F-43m CdSe(100) on F-43m GaSb(100), fit 2 by r²SCAN+rVV10 (remark: this method missed its lab check) -> conduction offset (film less substrate) -0.47 eV
Fd-3m Si(100) on Fd-3m Ge(100), fit 2 by r²SCAN+rVV10 (remark: this method missed its lab check) -> conduction offset (film less substrate) -0.36 eV; vs lab value: the interface of Si with Ge: conduction band offset 0.23 eV (in size, 298 K, n-Ge on p-Si heterojunction, capacitance-voltage)
F-43m CdSe(110) on F-43m InAs(110) by r²SCAN+rVV10 with HSE06 band edges (remark: this method missed its lab check) -> conduction offset (film less substrate) 0.29 eV
I-42d CuAlSe2 (110)/F-43m ZnSe (110) heterostructure by r²SCAN+rVV10 with dielectric-dependent hybrid r²SCAN band edges (remark: this method missed its lab check) -> conduction offset (film less substrate) 0.39 eV
F-43m InP (100)/F-43m GaAs (100) heterostructure, lattice match 2 by r²SCAN+rVV10 with HSE06 band edges (remark: this method missed its lab check) -> conduction offset (film less substrate) -0.37 eV; vs lab value: the interface of InP with GaAs: conduction band offset 0.43 eV (in size)
F-43m GaN (100)/F-43m BP (100) heterostructure, lattice match 2 by HSE06 (remark: this method missed its lab check) -> conduction offset (film less substrate) -1.04 eV
F-43m InAs(110) on F-43m ZnTe(110) by r²SCAN+rVV10 with dielectric-dependent hybrid r²SCAN band edges (remark: this method missed its lab check) -> conduction offset (film less substrate) -1.76 eV
F-43m InAs (110)/F-43m GaSb (110) heterostructure by HSE06 (remark: this method missed its lab check) -> conduction offset (film less substrate) -0.96 eV; vs lab value: the interface of GaSb with InAs: conduction band offset 0.88 eV (in size)
P63/mmc SrIn2P2 (0001)/R-3m TlBiTe2 (0001) heterostructure by r²SCAN+rVV10 with HSE06 band edges -> conduction offset (film less substrate) 1.32 eV
F-43m InP(110) on I-42d CuGaTe2(110) by r²SCAN+rVV10 with HSE06 band edges (remark: this method missed its lab check) -> conduction offset (film less substrate) -0.50 eV
F-43m InP (100)/F-43m CdSe (100) heterostructure, lattice match 4 by r²SCAN+rVV10 with HSE06 band edges (remark: this method missed its lab check) -> conduction offset (film less substrate) 0.06 eV
F-43m CdS (110)/F-43m CdSe (110) heterostructure by r²SCAN+rVV10 with dielectric-dependent hybrid r²SCAN band edges (remark: this method missed its lab check) -> conduction offset (film less substrate) 0.20 eV